Computed values

When tetragonal Li3CaPt2SnBi (P-4m2, #115) is calculated with DFT-r2SCAN, the CIELAB a* − b* is 11.
We ran DFT-r2SCAN on trigonal Ca3Ta2N4 (P-3m1, #164) and found that its CIELAB a* − b* is -9.0.
When rhombohedral LaNiO3 (R-3c, #167) is calculated with DFT-r2SCAN, the CIELAB a* − b* is -10.
We ran r2SCAN+rVV10 on orthorhombic LiCaGa2 (Cmcm, #63) and found that its CIELAB a* − b* is -7.0.